r2SCAN+rVV10 gives NaCdSb [Pnma] a valence-band separation Ev1 − Ev2 of 0.00 eV. r2SCAN gives Ba3CaBi2O9 [Immm, No. 71] a valence-band separation Ev1 − Ev2 of 0.02 eV. r2SCAN predicts that CaBi2Ta2O9 [C2/m] has a valence-band separation Ev1 − Ev2 of 0.01 eV. r2SCAN gives GaAl(BO3)2 [R-3, No. 148] a valence-band separation Ev1 − Ev2 of 0.00 eV. r2SCAN+rVV10 predicts that Ag2GeTe3 [Cmc2_1, No. 36] has a valence-band separation Ev1 − Ev2 of 0.00 eV. r2SCAN gives Ba2HoPaO6 [Fm-3m] a valence-band separation Ev1 − Ev2 of 0.00 eV. r2SCAN predicts that Rh2(SO4)3 [R-3] has a valence-band separation Ev1 − Ev2 of 0.01 eV. r2SCAN predicts that LiAgF6 [R-3, No. 148] has a valence-band separation Ev1 − Ev2 of 0.08 eV. r2SCAN predicts that RaAl(BO3)F2 [P-62c, No. 190] has a valence-band separation Ev1 − Ev2 of 0.00 eV. r2SCAN+rVV10 predicts that (CNS3Br)(AsF6) [P-1, No. 2] has a valence-band separation Ev1 − Ev2 of 0.85 eV. r2SCAN gives Tb2O(SeO3)2 [P4_2/ncm, No. 138] a valence-band separation Ev1 − Ev2 of 0.00 eV. r2SCAN+rVV10 predicts that Li2CaGeCl6 [C2/c, No. 15] has a valence-band separation Ev1 − Ev2 of 0.02 eV. r2SCAN gives La3Bi5O12 [I-43m] a valence-band separation Ev1 − Ev2 of 0.00 eV. r2SCAN+rVV10 gives Nb2S9 [P-1, No. 2] a valence-band separation Ev1 − Ev2 of 0.17 eV. r2SCAN predicts that Sm5DyN6 [C2/m, No. 12] has a valence-band separation Ev1 − Ev2 of 0.00 eV. r2SCAN gives beta-sodium monouranate [Pbca, No. 61] a valence-band separation Ev1 − Ev2 of 0.00 eV. r2SCAN predicts that Rb2BeSiO4 [Fddd, No. 70] has a valence-band separation Ev1 − Ev2 of 0.00 eV. r2SCAN predicts that Pa2N3F [C2/m, No. 12] has a valence-band separation Ev1 − Ev2 of 0.21 eV. r2SCAN predicts that K3NaP2O6F2 [P-3m1, No. 164] has a valence-band separation Ev1 − Ev2 of 0.06 eV. r2SCAN+rVV10 gives CsBaSb [P6_3/mmc, No. 194] a valence-band separation Ev1 − Ev2 of 0.80 eV. r2SCAN+rVV10 gives Li2Cd3Br8 [C2/m, No. 12] a valence-band separation Ev1 − Ev2 of 0.00 eV. r2SCAN+rVV10 predicts that Rb3NaAg2Bi2 [Pm, No. 6] has a valence-band separation Ev1 − Ev2 of 0.04 eV. r2SCAN+rVV10 gives Rb2PtSeS [Imm2, No. 44] a valence-band separation Ev1 − Ev2 of 0.76 eV. r2SCAN predicts that SrCdZnO3 [P2_1/m, No. 11] has a valence-band separation Ev1 − Ev2 of 0.12 eV. r2SCAN gives Na2LaTcN4 [Pmn2_1, No. 31] a valence-band separation Ev1 − Ev2 of 0.00 eV. r2SCAN gives K3Tl2InO6 [C2/m, No. 12] a valence-band separation Ev1 − Ev2 of 0.00 eV. r2SCAN predicts that Cs3CaCd2F9 [P-3m1, No. 164] has a valence-band separation Ev1 − Ev2 of 0.00 eV. r2SCAN gives Ba3(PSe4)(PO4) [P-1, No. 2] a valence-band separation Ev1 − Ev2 of 0.20 eV. r2SCAN predicts that Li2Ca2Si2O7 [P6_122, No. 178] has a valence-band separation Ev1 − Ev2 of 0.00 eV. r2SCAN gives β-platinum dioxide a valence-band separation Ev1 − Ev2 of 0.00 eV. r2SCAN+rVV10 predicts that C12H10O4S2 [P-1] has a valence-band separation Ev1 − Ev2 of 1.17 eV. r2SCAN gives zinc-blende lanthanum nitride a valence-band separation Ev1 − Ev2 of 0.00 eV.